Simulation summary

W2N [I41/amd], randomly placed O atoms on N sites, 12.0 per 100 lattice sites, or 36% of the N sites, atoms at rest, averaged over directions by LDA + Kubo-Greenwood on PBEsol geometries (remark: not checked against measurements) -> ρ0 41.0 uOhm cm, concentration-normalised residual resistivity of the defects 3.4 μΩ cm per % of sites
IrAl [Pm-3m, cubic], randomly distributed Ir vacancies, concentration 6% on the iridium sublattice, 2.8 per 100 sites overall, frozen ions, orientationally averaged by PBEsol + Kubo-Greenwood (remark: not checked against measurements; over 15% unsure, as the sampled cells differ; the extrapolation to zero broadening is over 20% unsure; spin-orbit coupling, which is left out, would probably raise it) -> ρ0 24.2 uOhm cm, concentration-normalised residual resistivity of the defects 8.6 μΩ cm per % of sites
TaC [Fm-3m], randomly placed W atoms on Ta sites, 2.9 per 100 lattice sites, or 6% of the Ta sites, atoms at rest, averaged over directions by LDA + Kubo-Greenwood on PBEsol geometries (remark: not checked against measurements) -> ρ0 6.4 uOhm cm, concentration-normalised residual resistivity of the defects 2.2 μΩ cm per % of sites
Ni2Al3 [P-3m1, trigonal], antisite mixing between the sublattices, chemical long-range order 0.75 on a scale from 0 for random to 1 for ordered, stationary atoms, mean over directions by r²SCAN + Kubo-Greenwood on PBEsol geometries (remark: not checked against measurements) -> ρ0 72.5 uOhm cm
Ru [P63/mmc, hexagonal], nitrogen atoms inserted at random interstitial positions, 3.1 defects per 100 lattice sites, static lattice, directionally averaged by r²SCAN + Kubo-Greenwood on PBEsol geometries (remark: not checked against measurements) -> ρ0 14.1 uOhm cm, concentration-normalised residual resistivity of the defects 4.5 μΩ cm per % of sites
Al3V [I4/mmm, tetragonal], antisite mixing between the sublattices, D0_22 structure, long-range order parameter S = 0.00 (1 = ordered, 0 = random), static lattice, orientationally averaged by LDA + Kubo-Greenwood on PBEsol geometries (remark: not checked against measurements; run without spin, though such a defect may be magnetic; a cell changed shape, which a film might not allow) -> ρ0 136 uOhm cm
WC [P-6m2, hexagonal], randomly distributed W vacancies, concentration 6% on the tungsten sublattice, 2.9 per 100 sites overall, frozen ions, orientationally averaged by r²SCAN + Kubo-Greenwood on PBEsol geometries (remark: not checked against measurements) -> ρ0 220 uOhm cm, concentration-normalised residual resistivity of the defects 75 μΩ cm per % of sites
amorphous CoAl, melt-quenched, begun with parallel moments, atoms at rest, two spin channels in parallel by PBEsol + Kubo-Greenwood (remark: this method missed its lab check on glasses; spin mixing could raise it; a learned potential made the glass) -> ρ_res 170 uOhm cm
Ta2N [P-3m1, trigonal], H randomly substituted for N, concentration 36% on the nitrogen sublattice, 12.1 per 100 sites overall, frozen ions, orientationally averaged by r²SCAN + Kubo-Greenwood on PBEsol geometries (remark: not checked against measurements; a cell changed shape, which a film might not allow) -> ρ0 129 uOhm cm, concentration-normalised residual resistivity of the defects 11 μΩ cm per % of sites
RuSi [Pm-3m, cubic], randomly distributed Si vacancies, concentration 6% on the silicon sublattice, 2.8 per 100 sites overall, frozen ions, orientationally averaged by r²SCAN + Kubo-Greenwood on PBEsol geometries (remark: not checked against measurements; the extrapolation to zero broadening is over 20% unsure; may be somewhat high, as the method gives the perfect crystal a resistivity too) -> ρ0 10.4 uOhm cm, concentration-normalised residual resistivity of the defects 3.7 μΩ cm per % of sites
amorphous Cu80C20, melt-quenched, atoms at rest by LDA + Kubo-Greenwood on PBEsol geometries (remark: the same calculation in r2SCAN missed its lab check on glasses; some light atoms bonded to each other; not fully relaxed; a learned potential made the glass) -> ρ_res 138 uOhm cm
Ti5Si3 [P63/mcm, hexagonal], antisite mixing between the sublattices, chemical long-range order 0.76 on a scale from 0 for random to 1 for ordered, stationary atoms, mean over directions by PBEsol + Kubo-Greenwood (remark: not checked against measurements; may be somewhat high, as the method gives the perfect crystal a resistivity too; the host has few or slow carriers, so it may be off severalfold) -> ρ0 193 uOhm cm
NiSi2 [Fm-3m, cubic], P randomly substituted for Si, concentration 18% on the silicon sublattice, 12.1 per 100 sites overall, frozen ions, orientationally averaged by r²SCAN + Kubo-Greenwood on PBEsol geometries (remark: not checked against measurements) -> ρ0 45.3 uOhm cm, concentration-normalised residual resistivity of the defects 3.8 μΩ cm per % of sites
Ti3Al [P63/mmc, hexagonal], antisite mixing between the sublattices, chemical long-range order 0.00 on a scale from 0 for random to 1 for ordered, stationary atoms, mean over directions by PBEsol + Kubo-Greenwood (remark: not checked against measurements) -> ρ0 178 uOhm cm
TiAl [P4/mmm, tetragonal], randomly distributed Al vacancies, concentration 12% on the aluminum sublattice, 5.9 per 100 sites overall, frozen ions, orientationally averaged by PBEsol + Kubo-Greenwood (remark: not checked against measurements) -> ρ0 42.5 uOhm cm, concentration-normalised residual resistivity of the defects 7.2 μΩ cm per % of sites
TaN [P-6m2], randomly placed H atoms on N sites, 2.9 per 100 lattice sites, or 6% of the N sites, atoms at rest, averaged over directions by LDA + Kubo-Greenwood on PBEsol geometries (remark: not checked against measurements; unreliable and perhaps mostly an artifact, as the method gives even the perfect crystal a sizable resistivity; the host has few or slow carriers, so it may be off severalfold) -> ρ0 492 uOhm cm, concentration-normalised residual resistivity of the defects 170 μΩ cm per % of sites